crystal, symmetry, system, method, result, experiment
pyrite-type tin dioxide, Pa-3, "In substituting for Sn, 1 in 8", DFT (PBE), lattice constant a 5.192 Å; mean distance from the doped site to its 6 nearest neighbours 2.192 Å; change in volume per atom 1.289 %, -
NiRuSi4, P4/mmm, "Pt substituting for Ru, 1 in 4", DFT (PBE), lattice constant a 3.916 Å; lattice constant c 5.631 Å; mean distance from the doped site to its 8 nearest neighbours 2.504 Å; change in volume per atom 1.007 %, -
hafnium silicate, I4_1/amd, -, DFT (PBEsol), lattice constant a 6.582 Å; lattice constant c 5.966 Å; density 6.953 g/cm³; mean distance to the nearest neighbour 1.711 Å; shortest distance between two atoms 1.630 Å, "a = 6.573, c = 5.964 Å (hafnon), density 7 g/cm³ (hafnon, zircon type)"
Hf2N3Ti, I4/mmm, -, DFT (PBEsol), lattice constant a 3.122 Å; lattice constant c 13.27 Å, -
PtSSe, P-3m1, -, PBE+D3(BJ), lattice constant a 3.673 Å; lattice constant c 9.512 Å; density 9.148 g/cm³; mean distance to the nearest neighbour 2.449 Å; mean spacing of the layers 4.756 Å, -
Sn3CGe2, P3m1, -, DFT (PBEsol), lattice constant a 4.057 Å; lattice constant c 10.13 Å, -
ordered Ga0.75In0.25Sb, Cm, -, DFT (PBE), lattice constant a 16.58 Å; lattice constant b 4.454 Å; lattice constant c 7.732 Å, -
As3SbSeTe5, P1, -, DFT (PBEsol), lattice constant a 4.059 Å; lattice constant b 7.016 Å; lattice constant c 9.967 Å, -
B8 magnesium telluride, -, -, r2SCAN meta-GGA, lattice constant a 4.208 Å; lattice constant c 6.865 Å; density 4.792 g/cm³; mean distance to the nearest neighbour 2.975 Å; shortest distance between two atoms 2.975 Å, "MgTe (β, wurtzite, P63mc): density 3.81 g/cm³"
PtSiTi, F-43m, "Au substituting for Pt, 1 in 8", DFT (PBE), lattice constant a 5.911 Å; mean distance from the doped site to its 8 nearest neighbours 2.602 Å; change in volume per atom 0.796 %, -
willemite-II silicon nitride, -, "C substituting for N, 1 in 16", DFT (PBE), lattice constant a 6.534 Å; mean distance from the doped site to its 3 nearest neighbours 1.834 Å; change in volume per atom 1.198 %, -
As3Br3Sb4, P-1, -, PBE+D3(BJ), lattice constant a 4.032 Å; lattice constant b 7.311 Å; lattice constant c 9.661 Å, -